First-principles data

SmGa6 [P4/nbm, tetragonal]
functional: r2SCAN
real part of the dielectric constant at a wavelength of 633 nm: -0.09
imaginary relative permittivity (2nk) at 633 nm: 37

RbKUS4 [Cmcm, orthorhombic]
functional: r2SCAN+rVV10
electron effective mass m*: 2.30 m₀

TiNbGe2Sb2 [P4mm]
functional: r2SCAN
bulk elastic modulus: 119 GPa

Mo12NiSi3 [Pmmm]
functional: r2SCAN
plasma frequency ωp: 3.63 eV
Fermi-surface rms average of vF: 4.03 ×10⁵ m/s
λ × ρ0: 16.2 ×10⁻¹⁶ Ω m²
minimum plasma energy ħω_p: 2.60 eV
maximum Drude plasma frequency: 4.10 eV
resistivity scaling figure of merit ρλ for the best axis: 12.9 ×10⁻¹⁶ Ω m²

ordered Rb0.5Li0.5F [C2/c, monoclinic]
functional: r2SCAN
stiffness matrix element C11: 71.5 GPa
stiffness matrix element C12: 18.4 GPa
stiffness matrix element C13: 24.4 GPa
stiffness matrix element C22: 55.8 GPa
stiffness matrix element C23: 21.1 GPa
stiffness matrix element C33: 67.1 GPa

V2Mn3Ru3 [R3m, rhombohedral], 99Ru Mössbauer parameters
functional: r2SCAN
mean isomer shift δ with respect to metallic ruthenium: -0.04 mm/s

RbCeCu2F8 [I422, tetragonal]
functional: r2SCAN+U
unsigned quadrupole coupling constant (QCC) of Cu: 63.0 MHz
highest zero-field quadrupole resonance frequency of the Cu nuclei: 31.5 MHz
fluorine electric field gradient (Vzz): 9.47 ×10²¹ V/m²
ηQ(F): 0.27

Pt2SnBi3 [Pm, monoclinic]
functional: r2SCAN+rVV10
Bi 6s PDOS per atom integrated over occupied states: 1.8
bismuth 6s band centre (filled states only, Fermi level at zero): -11.11 eV
Bi 6p PDOS per atom integrated over occupied states: 3.1
bismuth 6p band centre (filled states only, Fermi level at zero): -3.14 eV

Cr2VI6 [C2/m, monoclinic]
functional: r2SCAN+U+rVV10
magnitude of the Cr spin magnetic moment with spin-orbit coupling: 3.77 Bohr magnetons
magnitude of the V spin magnetic moment with spin-orbit coupling: 2.68 Bohr magnetons
total spin magnetic moment with spin-orbit coupling: 11.01 μB per formula unit

Cs4AtCl3 [Cmmm, orthorhombic]
functional: r2SCAN shifted to the HSE06 gap + SOC
long-wavelength refractive index: 1.65
electronic dielectric constant: 2.73
n(589 nm): 1.68
zero-frequency electronic birefringence Δn(0): 0.005
birefringence at 589 nm: 0.006
constringence: 29

AgCoS2 [P63/mmc]
functional: r2SCAN
stiffness matrix element C11: 164 GPa
stiffness matrix element C12: 50.1 GPa
stiffness matrix element C13: 54.7 GPa
stiffness matrix element C33: 284 GPa
stiffness matrix element C44: 10.5 GPa

TaNi2Ir [P4/mmm, tetragonal]
functional: r2SCAN
L*: 84
a*: -1
b*: 3
CIELAB chroma C*: 3